Simulation summary

Formula & Symmetry & Case & Functional & Remark & Result \\
\hline
interstitial O in amorphous In-Zn oxide (In:Zn = 1:5) & - & at a site where it rests at charge 0 as a peroxide ion, with O bonded to In at 2.16 Å, In at 2.21 Å, and O bonded to Zn at 1.97 Å, Zn at 2.00 Å & HSE & a learned potential made the glass; not checked against measurements, and a related check on crystals missed; a single hole may be bound too weakly; one site in one model; a lower form of another sort isn't counted & defect correlation energy U_eff -0.69 eV \\
amorphous Si3N4 with 4.3 NH2 and 4.3 NH per nm² & - & reaction C2F3O2* + H2O → CF3COOH + OH* at a full inhibitor layer of CF3COOH (bound by CF3COOH + NH2* → C2O2F3* + NH3; 3.4 per nm²), 1.16 nm² cell, gas at 10 Pa & transition-state theory on rev-vdW-DF2//r2SCAN+rVV10 & r2SCAN+rVV10 missed its lab check on layers' densities and losses; its edge-sharing tetrahedra may be unusually reactive; one patch of a glass that a learned potential made; the slab has a lower form & E_A (Arrhenius) for volatile product desorption at 250 °C 0.61 eV; decadic logarithm of the rate constant for release of the gaseous product from the surface in s⁻¹ at 250 °C 11.0 \\
Al1 N1 Ti2 & P6_3/mmc & substitutional Co on the Al site & optB86b-vdW on r2SCAN geometries & not checked against measurements & heat of solution of cobalt (references: bulk Co and bulk Al) 1.21 eV \\
SiO2(101) surface (α-cristobalite) bearing 4.9 OH/nm² as single silanols & - & reaction O-Hf(C5H5)(NMe2)2* + H → O-Hf(C5H5)(NMe2)* + HNMe2 (ligand's removal by a hydrogen atom; following O-H* + HfCp(NMe2)3 → O-Hf(C5H5)(NMe2)2* + HNMe2; the grafted Hf is bonded to one O of the surface), 1.63 nm² surface cell & RPBE//r2SCAN+rVV10 & not checked against measurements; other bonds change too & reaction energy with both reactants and products at infinite separation -0.84 eV; ΔE_rxn from the separated reactants to the adsorbed products, prior to desorption -0.97 eV; product desorption energy 0.14 eV \\
bare Ru(0001) surface & - & reaction [C2H3O2]* + Ru(dmpd)2 → dmpd* + [C2H3O2]Ru(dmpd)* (Ru(dmpd)2 = bis(2,4-dimethylpentadienyl)ruthenium) at a full inhibitor layer of acetic acid (bound by AcOH → C2H3O2* + ½ H2; 7.6 per nm²), at a gas pressure of 10 Pa, in a 1.57 nm² simulation cell & transition-state theory on rev-vdW-DF2//r2SCAN+rVV10 & not checked against measurements; a surface atom is drawn up, over an unknown barrier; from a constrained structure, not a true saddle; its electronic state is in doubt; with estimated vibrations & log10 of the surface reaction rate constant relative to the adsorbed state, k in s⁻¹, T = 250 °C -67.6 \\
initially clean α-Al2O3(0001) surface with 5.1 O atoms per nm² each replaced by 2 F & - & 1.37 nm² surface cell & HSE06//r2SCAN+rVV10 & - & vacuum level offset between the modified and unmodified surfaces (modified minus unmodified), referenced to the bulk-like region of the slab 1.83 eV \\
thermal ALD of TiSi2 on Si-terminated C54-TiSi2(111) from TiF4, then SiH3CH3 & - & doses: 10 Pa for 2 s then 100 Pa for 10 s, with 5 s purges & a mean-field microkinetic model on rev-vdW-DF2 (worse than guessing on published processes) & this model missed its lab check; some by-products' volatility is assumed; saturation is unsure, as dense layers rebuild the surface; no growth of TiSi2, with solid C favoured; that may be false, as this functional puts deposition too far uphill; not yet steady & net growth per cycle of silicon at a deposition temperature of 200 °C 0.00 atoms/nm²; net growth per cycle of titanium at a deposition temperature of 200 °C 0.00 atoms/nm² \\
HfO2 (polar orthorhombic Pca2₁) doped with Sc on 6.25% of the cation sublattice and charge-balanced by vacancies on 1.56% of O sites & - & (001) film, 0% biaxial strain, one Hf30Sc2O63 SQS & r2SCAN+rVV10 & - & effective number of nearest neighbors of Sc 6.2; average bond length of Sc 2.136 Å; effective number of nearest neighbors of Hf 6.7; average bond length of Hf 2.128 Å; effective number of nearest neighbors of O 3.4; average bond length of O 2.128 Å \\
a free-standing (11-20) film of 10 cation layers cut from wurtzite (P63mc) AlN & - & with 1 NH3 taken up on each face per 27 Å² cell & one-shot HSE06 on r2SCAN+rVV10 orbitals and geometries & not checked against measurements & surface energy σ (mean of both faces, relative to the crystal and free NH3 at 0 K) 1.35 J m⁻²; E_rel (refs. bulk P63mc WZ and free NH3, 0 K) 225.6 meV per cation; integral adsorption energy per NH3, starting from the uncovered film (negative for exothermic uptake) -1.831 eV \\
H-adatom-decorated Mo_W in isolated 1L 2H-WS2 & - & - & rev-vdW-DF2 & the same atoms are lower as another defect; such values missed their lab check & donor level (+1/0) above E_v 0.80 eV; donor ionization energy (+1/0) 1.06 eV; vacuum-referenced (+1/0) charge transition level -5.12 eV \\
gas-phase dissociation Al(tBu)2 → Al(tBu) + tBu & - & - & ωB97M-V//ωB97X-D3(BJ) & not checked against measurements & bond cleavage energy at 0 K 1.23 eV \\
H⁻ + GaH2(NH3)⁺ ion-pair channel of gas-phase GaH3(NH3) under electron impact & - & - & r2SCAN-D4//ωB97X-D3(BJ) & not checked against measurements & thermochemical threshold E_th(0 K) 8.47 eV \\
the reaction cyclo[CCCH2CH2CCHCH2CH]* → cyclo[CCCH2CH2CCCH2CH]* + H* on Ir(111) & - & - & rev-vdW-DF2 & this method missed its lab check & intrinsic activation energy of the surface step, from the adsorbed reactant 0.69 eV \\
anatase-phase TiO2 with 1 Mg substituted for Ti and 1 O atom removed in a cell of 8 formula units & - & most stable configuration found, fully relaxed cell, Cm symmetry, parent anatase axes a ≤ b & LDA & not checked against measurements; the anatase cell is probably only metastable; an anion lies between two sites, so this means little; the cell is polar, so this may be a frozen ferroelectric's response; includes local shifts around the defects & P_ionic from formal oxidation states 5.0 μC/cm² \\
gaseous WCl2(NH2) & - & name: amidodichlorotungsten & ωB97M-V without VV10//ωB97X-D3(BJ) & - & dipole moment 3.20 D \\
CH3NH* ⟶ CH2NH* + H* at the Si-terminated (011) facet of RhSi (MnP structure type, lattice constants b < a < c) & - & - & RPBE//rev-vdW-DF2 & - & intrinsic activation energy of the surface step, from the adsorbed reactant 1.02 eV \\
monoclinic Hf0.5Zr0.5O2 (P21/c) alloyed with Ti at 6.25% of the metal sites & - & coherent with the (111) plane of the polar phase at -2% biaxial strain, in its own most stable orientation, one SQS supercell (Hf15Zr15Ti2O64) & r2SCAN+rVV10 & the monoclinic phase is strongly distorted & average Bader charge of Ti 2.36 e; average Bader charge of Hf 2.73 e; average Bader charge of Zr 2.69 e; average Bader charge of O -1.34 e \\
interstitial H near the interface of Al2O3 on 4H-SiC(0001) & - & 2.5 Å into the 4H-SiC from interface 1, the Si face, (0001), of 4H-SiC against Al2O3, bonded to 1 C + 1 Si at charge +1, bonded to 3 Si at charge -1 & HSE & one site in one model; its depth differs with its charge; this method missed its lab check & Hubbard U of the defect level, U_eff, with q = 0 as the middle charge state -1.49 eV \\
gas-phase dissociative electron attachment e⁻ + Zr(iPr)(OMe)3 → Zr(OMe)3 + iPr⁻ & - & - & r2SCAN-D4//ωB97X-D3(BJ) & not checked against measurements & thermochemical threshold E_th(0 K) 2.82 eV \\
bare β-Mo2N(001) & - & - & RPBE & - & vacuum work function 3.64 eV \\
Si_3≡C• defect near the interface of SiO2 on the polar faces of 4H-SiC & - & 0.8 Å into the 4H-SiC from interface 2, the C face, (000-1), of 4H-SiC against SiO2, total charge +1, reaction: among the atoms of C-H + H in a bond of the channel, a step that breaks C-H and Si-H and forms C-H and C-Si & r²SCAN & one path at one site in one model; a more direct path may be much lower; the products have a lower arrangement; the same calculation in HSE06 missed its lab check & reverse reaction barrier 0.85 eV \\
Nb5Sb4 & I4/m & r2SCAN structure & LAK & - & Sharvin conductance per unit area through the (001) plane 0.331 ×10¹⁵ S/m²; Sharvin conductance per unit area through the (100) plane 0.278 ×10¹⁵ S/m²; Sharvin conductance per unit area through the (110) plane 0.257 ×10¹⁵ S/m²; Sharvin conductance per unit area through the (101) plane 0.326 ×10¹⁵ S/m²; Sharvin conductance per unit area through the (111) plane 0.322 ×10¹⁵ S/m² \\
Ti(C2H4)Br3 adsorbed on Al-terminated Al3Ti(110) & - & - & r2SCAN+rVV10//rev-vdW-DF2 & the same calculation in rev-vdW-DF2 missed its lab check & E_f (vs. Ti(s), HBr(g), CH4(g), H2(g)) -4.20 eV \\
Si(100)-(2×1), with one H on each dimer atom & - & reaction GeCl4 → GeCl3* + Cl* (opening one of the surface's Si-Si bonds), 1.18 nm² cell & ωB97M-V//r2SCAN+rVV10 & r2SCAN+rVV10 missed its lab check on barriers; from a constrained structure, not a true saddle & barrier height measured from the adsorbed state 1.81 eV; transition-state level, with the zero of energy at the separated reactants 1.37 eV \\
the gas-phase reaction AuF → Au + F & - & - & r2SCAN-D4//PBE0-D3(BJ) & not checked against measurements & bond dissociation enthalpy, ΔH_298 307.7 kJ/mol \\
Ti in place of one Ni atom 4.4 Å below the Ni-terminated δ-Ni2Si(100) surface & - & axes b < a < c & rev-vdW-DF2 & this method missed its lab check on pure metals; the clean slab may be magnetic & formation energy of substitutional Ti on the Ni site, referenced to solid Ti and ferromagnetic solid Ni 0.12 eV \\
AlClI(a) → AlCl(a) + I(a) on NiAl(110)-Al/Ni & - & - & rev-vdW-DF2 & this method puts whole depositions too far uphill & Δ_rE for separately adsorbed species -0.14 eV \\
TiO2 (anatase) & - & (001) epilayer at 50% of the pseudomorphic strain on SrVO3, SG I41/amd & GGA-PBEsol & not checked against measurements & deformation energy vs. the unstressed lattice 1.7 meV per formula unit; avg. in-plane stress (tensile +, compressive −) 1.5 GPa; biaxial epitaxial strain η (negative = compressive, positive = tensile) 0.54 % \\
amorphous La2O3 on amorphous SiO2 & - & O atom (bonded to 4 La at 2.31 to 2.61 Å; 6.1 Å into the amorphous La2O3 from the interface) in a stack & HSE06 ΔSCF & atoms' shifts narrowly missed their lab check; one small model of the interface & O 1s binding energy shift relative to the average inside the amorphous La2O3 0.24 eV \\
amorphous InGaZnO4 of low density (5.53 g/cm³) & - & O atom (bonded to 1 Ga and 2 Zn; 3.14 Å from the defect) at interstitial H (charge +1; as a hydroxyl; nearest metals Zn at 2.5 Å, In at 2.6 Å, Zn at 2.6 Å, Ga at 2.7 Å and Zn at 2.9 Å) & r²SCAN & not checked against measurements; a learned potential made the glass; the structure isn't a minimum in HSE06; includes a lasting rearrangement of the glass; without the cell's charged background, about 0.2 eV higher per unit of positive charge; with the core hole its sign may differ & initial-state oxygen 1s core-electron binding energy minus its mean value in the film without defects 0.02 eV; ΔE_B(O 1s, initial state) with respect to the same site in the defect-free cell 0.20 eV \\
FeB-type TiSi(100), Si termination, smooth bare surface & - & cleaved so that the top layer lies 0.57 Å above the next layer, (Si), 1×1 cell & LAK + Boltzmann transport & the same calculation in r2SCAN missed its lab check on pure metals & 1 − p, with p the Fuchs specularity parameter (0 for specular reflection) 0.320; dρ/d(1/t) per surface in the thick-film limit, averaged over transport directions 18.43 μΩ cm nm; Δρ·d per surface, thick-film limit, I ∥ [010] 20.36 μΩ cm nm; Δρ·d per surface, thick-film limit, I ∥ [001] 16.50 μΩ cm nm; pre-relaxation diffuseness 1 - p of electron scattering (0 if perfectly specular) 0.302; resistivity size-effect coefficient per surface, Δρ × t, thick-film limit, diffuse limit (p = 0) 57.61 μΩ cm nm \\
gas-phase reaction Ti(SiCl3)(NMe2)3 → Ti(NMe2)3 + SiCl3 & - & - & a collision-limit estimate on ωB97M(2)//PBE0-D3(BJ) & not checked against measurements & maximum possible log10 k∞ at 200 °C, k∞ in s⁻¹ -13.8; maximum possible log10 k∞ at 300 °C, k∞ in s⁻¹ -7.9; maximum possible log10 k∞ at 400 °C, k∞ in s⁻¹ -3.8 \\